First-principles data

We ran hybrid DFT (HSE06) on holes in CsDyS$_{2}$ (P6$_{3}$/mmc) and found that its Seebeck coefficient at 600 K (doping 1e+18 per cm³) is 699 μV/K, its Seebeck coefficient at 600 K (doping 1e+19 per cm³) is 501 μV/K, its Seebeck coefficient at 600 K (doping 1e+20 per cm³) is 304 μV/K and its Seebeck coefficient at 600 K (doping 1e+21 per cm³) is 127 μV/K. We ran r2SCAN+SOC on electrons in PrAuSn (P6$_{3}$mc) (remark: The undoped crystal's own electrons and holes change the coefficient by 10 μV/K or more up to 10²¹ per cm³ at 300 K, up to 10²¹ at 600 K and up to 10²¹ at 900 K, and the second set's often at heavier doping and lower temperature too. Those values hang on the overlap, and on giving electrons and holes the same relaxation time. r2SCAN can close a real gap. In the DFT code and without spin-orbit coupling, HSE06 gives these bands no gap) and found that its Seebeck coefficient at 600 K (doping 1e+18 per cm³) is -20 μV/K, its Seebeck coefficient at 600 K (doping 1e+19 per cm³) is -20 μV/K, its Seebeck coefficient at 600 K (doping 1e+20 per cm³) is -28 μV/K and its Seebeck coefficient at 600 K (doping 1e+21 per cm³) is -57 μV/K. When electrons in Na$_{2}$O$_{2}$ (P-62m) is calculated with r2SCAN+SOC, the Seebeck coefficient at 600 K (doping 1e+18 per cm³) is -567 μV/K, the Seebeck coefficient at 600 K (doping 1e+19 per cm³) is -370 μV/K, the Seebeck coefficient at 600 K (doping 1e+20 per cm³) is -184 μV/K and the Seebeck coefficient at 600 K (doping 1e+21 per cm³) is -63 μV/K. We ran HSE06+SOC on holes in CsZn2(BO3)Cl2 (R32) and found that its Seebeck coefficient at 600 K (doping 1e+18 per cm³) is 729 μV/K, its Seebeck coefficient at 600 K (doping 1e+19 per cm³) is 530 μV/K, its Seebeck coefficient at 600 K (doping 1e+20 per cm³) is 332 μV/K and its Seebeck coefficient at 600 K (doping 1e+21 per cm³) is 136 μV/K. We ran r2SCAN+SOC on holes in Na2PtC2 (P-3m1) (remark: The undoped crystal's own electrons and holes change the coefficient by 10 μV/K or more up to 10¹⁹ per cm³ at 300 K, up to 10²⁰ at 600 K and up to 10²⁰ at 900 K, and the second set's often at heavier doping and lower temperature too. Those values, of which some even have their sign reversed, hang on the gap, and on giving electrons and holes the same relaxation time. r2SCAN usually makes a gap too narrow. HSE06 gives these bands a gap of 0.62 eV) and found that its Seebeck coefficient at 600 K (doping 1e+18 per cm³) is -61 μV/K, its Seebeck coefficient at 600 K (doping 1e+19 per cm³) is 11 μV/K, its Seebeck coefficient at 600 K (doping 1e+20 per cm³) is 274 μV/K and its Seebeck coefficient at 600 K (doping 1e+21 per cm³) is 136 μV/K. When holes in pyrochlore Cd$_{2}$Ta$_{2}$O$_{7}$ is calculated with HSE06+SOC, the Seebeck coefficient at 600 K (doping 1e+18 per cm³) is 814 μV/K, the Seebeck coefficient at 600 K (doping 1e+19 per cm³) is 616 μV/K, the Seebeck coefficient at 600 K (doping 1e+20 per cm³) is 417 μV/K and the Seebeck coefficient at 600 K (doping 1e+21 per cm³) is 217 μV/K. When holes in BaCaSn (Pnma) is calculated with r2SCAN+SOC (remark: The undoped crystal's own electrons and holes change the coefficient by 10 μV/K or more up to 10¹⁹ per cm³ at 600 K and up to 10²⁰ at 900 K, and the second set's often at heavier doping and lower temperature too. Those values, of which some even have their sign reversed, hang on the gap, and on giving electrons and holes the same relaxation time. r2SCAN usually makes a gap too narrow. HSE06 gives these bands a gap of 0.57 eV), the Seebeck coefficient at 600 K (doping 1e+18 per cm³) is 50 μV/K, the Seebeck coefficient at 600 K (doping 1e+19 per cm³) is 425 μV/K, the Seebeck coefficient at 600 K (doping 1e+20 per cm³) is 251 μV/K and the Seebeck coefficient at 600 K (doping 1e+21 per cm³) is 90 μV/K. When holes in BaMg$_{2}$Si$_{2}$ (I4/mmm) is calculated with HSE06+SOC, the Seebeck coefficient at 600 K (doping 1e+18 per cm³) is 8 μV/K, the Seebeck coefficient at 600 K (doping 1e+19 per cm³) is 8 μV/K, the Seebeck coefficient at 600 K (doping 1e+20 per cm³) is 11 μV/K and the Seebeck coefficient at 600 K (doping 1e+21 per cm³) is 25 μV/K.